Task: estimate the DFT (r2SCAN) result for tetragonal (P42/nmc) ZrO2 with Y on 6.25% of the cation sites, Ti on 3.12% of the cation sites and compensating vacancies on 1.56% of the O sites (stress-free, one quasi-random Zr29Y2TiO63 cell) (remark: not checked against measurements).
Answer: one third of the trace of the optical dielectric tensor 5.03

Task: estimate the DFT-PBEsol result for the tetragonal polymorph of Hf₀.₅Zr₀.₅O₂ (P42/nmc) with germanium replacing 6.25% of the host cations (clamped to the polar phase's (111) plane at +3% biaxial strain, in its own lowest orientation, one quasi-random Hf15Zr15Ge2O64 cell) (remark: not checked against measurements; the tetragonal cell is distorted, and is tetragonal only on average).
Answer: one third of the trace of the optical dielectric tensor 5.23

Q: What does DFT (r2SCAN) give for tetragonal (P42/nmc) HfO2 with Ba on 6.25% of the cation sites and Mo on 6.25% of the cation sites (stress-free, one quasi-random Hf28Ba2Mo2O64 cell) (remark: not checked against measurements; the tetragonal cell is distorted, and is tetragonal only on average)?
A: The one third of the trace of the optical dielectric tensor is 4.81.

Task: estimate the DFT (r2SCAN) result for the P21/c monoclinic phase of HfO₂ with Y dopants on 12.5% of cation sites and Nb co-dopants on 12.5% (stress-free, one quasi-random Hf24Y4Nb4O64 cell) (remark: not checked against measurements).
Answer: one third of the trace of the optical dielectric tensor 4.70

Q: What does DFT (r2SCAN) give for tetragonal (P42/nmc) ZrO2 with Ti on 6.25% of the cation sites (clamped to the polar phase's (001) plane at -3% biaxial strain, in its own lowest orientation, one quasi-random Zr30Ti2O64 cell) (remark: not checked against measurements)?
A: The one third of the trace of the optical dielectric tensor is 5.10.

Q: What does r²SCAN+rVV10 give for monoclinic (P21/c) HfO2 with Si on 3.12% of the cation sites and Sn on 3.12% of the cation sites (stress-free, one quasi-random Hf30SiSnO64 cell) (remark: not checked against measurements)?
A: The one third of the trace of the optical dielectric tensor is 4.53.

Task: estimate the r²SCAN+rVV10 result for the P21/c monoclinic phase of HfO₂ with Ca dopants on 3.12% of cation sites and Nb co-dopants on 6.25% (stress-free, one quasi-random Hf29Nb2CaO64 cell) (remark: not checked against measurements).
Answer: one third of the trace of the optical dielectric tensor 4.68

Task: estimate the r²SCAN+rVV10 result for the P21/c monoclinic phase of HfO₂ with In dopants on 6.25% of cation sites and Nb co-dopants on 6.25% (stress-free, one quasi-random Hf28In2Nb2O64 cell) (remark: not checked against measurements).
Answer: one third of the trace of the optical dielectric tensor 4.69

Q: What does hybrid DFT (HSE06) give for tetragonal (P42/nmc) Hf0.5Zr0.5O2 with Mn on 6.25% of the cation sites and compensating vacancies on 3.12% of the O sites (stress-free, one quasi-random Hf15Zr15Mn2O62 cell) (remark: not checked against measurements)?
A: The one third of the trace of the optical dielectric tensor is 4.52.

Task: estimate the DFT-PBEsol result for polar orthorhombic (Pca21) ZrO2 with Ca on 3.12% of the cation sites and Mo on 3.12% of the cation sites (stress-free, one quasi-random Zr30CaMoO64 cell) (remark: not checked against measurements).
Answer: one third of the trace of the optical dielectric tensor 5.62

Q: What does DFT (r2SCAN) give for P42/nmc Hf₀.₅Zr₀.₅O₂ containing 3.12 cation% Al, 3.12 cation% Sc and compensating vacancies on 1.56% of O sites (stress-free, one quasi-random Hf15Zr15AlScO63 cell) (remark: not checked against measurements; the tetragonal cell is distorted, and is tetragonal only on average)?
A: The one third of the trace of the optical dielectric tensor is 4.81.

Task: estimate the DFT (r2SCAN) result for tetragonal (P42/nmc) HfO2 with Y on 6.25% of the cation sites and compensating vacancies on 1.56% of the O sites (clamped to the polar phase's (001) plane at +1% biaxial strain, in its own lowest orientation, one quasi-random Hf30Y2O63 cell) (remark: not checked against measurements; the tetragonal cell is distorted, and is tetragonal only on average).
Answer: one third of the trace of the optical dielectric tensor 4.54

Q: What does DFT (LDA) give for tetragonal (P42/nmc) ZrO2 with Ba on 3.12% of the cation sites and compensating vacancies on 1.56% of the O sites (clamped to the polar phase's (111) plane at -2% biaxial strain, in its own lowest orientation, one quasi-random Zr31BaO63 cell) (remark: not checked against measurements)?
A: The one third of the trace of the optical dielectric tensor is 5.52.

Task: estimate the DFT (r2SCAN) result for Eu-substituted m-phase Hf₀.₅Zr₀.₅O₂ (P21/c) with a Eu cation fraction of 18.8% and a compensating O-vacancy fraction of 4.69% (stress-free, one quasi-random Hf13Zr13Eu6O61 cell) (remark: not checked against measurements).
Answer: one third of the trace of the optical dielectric tensor 4.53

Task: estimate the DFT-PBEsol result for the tetragonal polymorph of HfO₂ (P42/nmc) with titanium replacing 18.8% of the host cations (stress-free, one quasi-random Hf26Ti6O64 cell) (remark: not checked against measurements; the tetragonal cell is distorted, and is tetragonal only on average; the cell is held, and may deform if free).
Answer: one third of the trace of the optical dielectric tensor 5.44

Q: What does hybrid DFT (HSE06) give for monoclinic (P21/c) HfO₂ with Gd on 12.5% and Ti on 6.25% of cation sites and compensating vacancies on 3.12% of O sites (stress-free, one quasi-random Hf26Gd4Ti2O62 cell) (remark: not checked against measurements)?
A: The one third of the trace of the optical dielectric tensor is 4.23.